First-principles data

| Compound | Space group | System | Method | Remark | Result |
|---|---|---|---|---|---|
| Ga2IrLi | Fm-3m, no. 225 | r2SCAN-optimized geometry | LAK | - | ρ₀ × λ, isotropic constant electron mean free path 8.43 ×10⁻¹⁶ Ω m² |
| Nb4Si5V2 | Ibam, no. 72 | r²SCAN geometry, c < a < b setting | DFT-PBEsol | - | a-axis ρ₀λ figure of merit in the constant-mean-free-path approximation 18.9 ×10⁻¹⁶ Ω m²; b-axis ρ₀λ figure of merit in the constant-mean-free-path approximation 28.2 ×10⁻¹⁶ Ω m²; (ρ₀λ)_c, constant mean free path 15.9 ×10⁻¹⁶ Ω m²; ρλ (constant λ, from direction-averaged σ) 19.9 ×10⁻¹⁶ Ω m² |
| Ge4Y3 | Cmcm, no. 63 | structure optimized with r2SCAN, axes chosen so that c > b > a | DFT-r2SCAN | - | a-axis ρ₀λ figure of merit in the constant-mean-free-path approximation 24.8 ×10⁻¹⁶ Ω m²; b-axis ρ₀λ figure of merit in the constant-mean-free-path approximation 39.8 ×10⁻¹⁶ Ω m²; (ρ₀λ)_c, constant mean free path 26.7 ×10⁻¹⁶ Ω m²; ρλ (constant λ, from direction-averaged σ) 29.1 ×10⁻¹⁶ Ω m² |
| ZrAuGa | P-6m2 | r2SCAN structure | LAK | - | a-axis ρ₀λ figure of merit in the constant-mean-free-path approximation 45.8 ×10⁻¹⁶ Ω m²; (ρ₀λ)_c, constant mean free path 39.7 ×10⁻¹⁶ Ω m²; ρλ (constant λ, from direction-averaged σ) 43.6 ×10⁻¹⁶ Ω m² |
| dhcp La | P63/mmc | r2SCAN structure | DFT-PBEsol | the structure isn't fully relaxed; the lattice has imaginary phonons at 295 K in one or more functionals | a-axis ρ₀λ figure of merit in the constant-mean-free-path approximation 12.8 ×10⁻¹⁶ Ω m²; (ρ₀λ)_c, constant mean free path 11.3 ×10⁻¹⁶ Ω m²; ρλ (constant λ, from direction-averaged σ) 12.3 ×10⁻¹⁶ Ω m² |
| Au2Nb | P6/mmm, no. 191 | - | TASK | not checked against measurements; the lattice has imaginary phonons at 295 K in one or more functionals | a-axis ρ₀λ figure of merit in the constant-mean-free-path approximation 31.7 ×10⁻¹⁶ Ω m²; (ρ₀λ)_c, constant mean free path 9.53 ×10⁻¹⁶ Ω m²; ρλ averaged over directions at constant λ 17.9 ×10⁻¹⁶ Ω m² |
| Cu4Nb5Si4 | I4/m, no. 87 | r2SCAN-optimized geometry | DFT-HSE06 | - | a-axis ρ₀λ figure of merit in the constant-mean-free-path approximation 32.6 ×10⁻¹⁶ Ω m²; (ρ₀λ)_c, constant mean free path 23.5 ×10⁻¹⁶ Ω m²; ρλ (constant λ, from direction-averaged σ) 28.8 ×10⁻¹⁶ Ω m² |
| lanthanum nickel borocarbide | I4/mmm, no. 139 | r2SCAN-optimized geometry | r²SCAN + SOC | - | a-axis ρ₀λ figure of merit in the constant-mean-free-path approximation 10.4 ×10⁻¹⁶ Ω m²; (ρ₀λ)_c, constant mean free path 20.4 ×10⁻¹⁶ Ω m²; ρλ (constant λ, from direction-averaged σ) 12.4 ×10⁻¹⁶ Ω m² |
| skutterudite rhodium triphosphide | - | r2SCAN-optimized geometry | DFT-r2SCAN | its Fermi surface is small, so slight doping could change this greatly | ρ₀ × λ, isotropic constant electron mean free path 264 ×10⁻¹⁶ Ω m² |
| fluorite-type AuGa2 | - | r2SCAN-optimized geometry | DFT-HSE06 | - | ρ₀ × λ, isotropic constant electron mean free path 10.5 ×10⁻¹⁶ Ω m² |
| Se3Ta2 | P21/m, no. 11 | r2SCAN cell and atomic positions, with c > a > b | DFT-r2SCAN | - | ρλ (constant λ, from direction-averaged σ) 38.0 ×10⁻¹⁶ Ω m² |
| L21 AlHfNi2 | - | r2SCAN-optimized geometry | LAK | - | ρ₀ × λ, isotropic constant electron mean free path 9.76 ×10⁻¹⁶ Ω m² |
| AuY | Cmcm, no. 63 | r2SCAN cell and atomic positions, with b > c > a | DFT-r2SCAN | - | a-axis ρ₀λ figure of merit in the constant-mean-free-path approximation 14.1 ×10⁻¹⁶ Ω m²; b-axis ρ₀λ figure of merit in the constant-mean-free-path approximation 17.6 ×10⁻¹⁶ Ω m²; (ρ₀λ)_c, constant mean free path 15.9 ×10⁻¹⁶ Ω m²; ρλ (constant λ, from direction-averaged σ) 15.7 ×10⁻¹⁶ Ω m² |
| Nb5Te4 | I4/m | r2SCAN structure | LAK | - | a-axis ρ₀λ figure of merit in the constant-mean-free-path approximation 29.7 ×10⁻¹⁶ Ω m²; (ρ₀λ)_c, constant mean free path 16.3 ×10⁻¹⁶ Ω m²; ρλ (constant λ, from direction-averaged σ) 23.3 ×10⁻¹⁶ Ω m² |
| BeSiZr | P63/mmc, no. 194 | r2SCAN-optimized geometry | r²SCAN + SOC | - | a-axis ρ₀λ figure of merit in the constant-mean-free-path approximation 46.4 ×10⁻¹⁶ Ω m²; (ρ₀λ)_c, constant mean free path 41.6 ×10⁻¹⁶ Ω m²; ρλ (constant λ, from direction-averaged σ) 44.7 ×10⁻¹⁶ Ω m² |
| Nb3Se4 | P63/m, no. 176 | r2SCAN-optimized geometry | DFT-PBEsol | - | a-axis ρ₀λ figure of merit in the constant-mean-free-path approximation 207 ×10⁻¹⁶ Ω m²; (ρ₀λ)_c, constant mean free path 18.5 ×10⁻¹⁶ Ω m²; ρλ (constant λ, from direction-averaged σ) 47.0 ×10⁻¹⁶ Ω m² |